Computed values

* CuAu-ordered GaAlAs₂ in P4̄m2, cobalt dopant on an aluminum site, chemically ordered alloy: r²SCAN r_min(Co–As), charge state q = +2 2.27 Å, off-center displacement of Co (charge state +2) 0.07 Å, r_min(Co–As), charge state q = -1 2.37 Å, off-center displacement of Co (charge state -1) 0.01 Å